formula	symmetry	experimental value	theory	result
BeZn2Se3 (beryllium zinc selenide)	Immm	-	PBEsol	density ρ 6.094 g/cm^3; mean distance to the closest neighbouring atom 2.527 Å; a 3.607 Å; cell parameter along the b axis 5.175 Å; c-axis length 11.00 Å; mean distance between the beryllium site and the 6 closest atoms 2.506 Å
InAl2Sb2As	P3m1	-	PBEsol	density ρ 4.666 g/cm^3; mean distance to the closest neighbouring atom 2.592 Å; a 4.346 Å; c-axis length 10.60 Å; mean distance between the antimony site and the 4 closest atoms 2.684 Å
In6Te	R-3m	-	r2SCAN	density ρ 5.355 g/cm^3; mean distance to the closest neighbouring atom 2.792 Å; a 9.220 Å; c-axis length 20.64 Å; mean distance between the tellurium site and the 3 closest atoms 2.804 Å
InGa2SbAs2	P3m1	-	PBE	density ρ 5.233 g/cm^3; mean distance to the closest neighbouring atom 2.571 Å; a 4.284 Å; c-axis length 10.50 Å; mean distance between the antimony site and the 4 closest atoms 2.661 Å
Cs2Pb2H3Br3	Pmm2	-	PBEsol	density ρ 4.538 g/cm^3; mean distance to the closest neighbouring atom 2.619 Å; a 4.747 Å; cell parameter along the b axis 7.477 Å; c-axis length 9.514 Å; mean distance between the hydrogen site and the 2 closest atoms 2.288 Å
Li-Zn compound Li3Zn	Fm-3m	-	PBEsol	density ρ 2.257 g/cm^3; mean distance to the closest neighbouring atom 2.741 Å; a 6.331 Å; mean distance between the zinc site and the 8 closest atoms 2.741 Å
Cu-Li-Sn compound CuLi2Sn	Fm-3m	-	PBE	density ρ 5.157 g/cm^3; mean distance to the closest neighbouring atom 2.737 Å; a 6.322 Å; mean distance between the copper site and the 8 closest atoms 2.737 Å
L10 FePd	-	a = 2.73, c = 3.73 Å (L1_0, small primitive tetragonal cell)	PBE	density ρ 9.740 g/cm^3; mean distance to the closest neighbouring atom 2.687 Å; a 2.709 Å; c-axis length 3.770 Å; mean distance between the palladium site and the 12 closest atoms 2.695 Å
Pb2SSe	R3m	-	PBE	density ρ 5.859 g/cm^3; mean distance to the closest neighbouring atom 2.835 Å; mean distance between the lead site and the 4 closest atoms 2.957 Å
SrCaZr2O6 (strontium calcium zirconium oxide)	Pmm2	-	PBE	density ρ 4.619 g/cm^3; mean distance to the closest neighbouring atom 2.140 Å; a 4.126 Å; cell parameter along the b axis 8.255 Å; c-axis length 4.286 Å; mean distance between the calcium site and the 4 closest atoms 2.405 Å
Al2PN	R3m	-	PBE	density ρ 2.687 g/cm^3; mean distance to the closest neighbouring atom 2.040 Å; a 3.480 Å; c-axis length 17.48 Å; mean distance between the nitrogen site and the 4 closest atoms 2.035 Å
ZnSe (zinc selenide)	P3m1	ZnSe (cubic, F-43m): density 5.266 g/cm³ (300 K)	r2SCAN	density ρ 5.273 g/cm^3; mean distance to the closest neighbouring atom 2.453 Å; a 4.004 Å; c-axis length 26.19 Å; mean distance between the selenium site and the 4 closest atoms 2.453 Å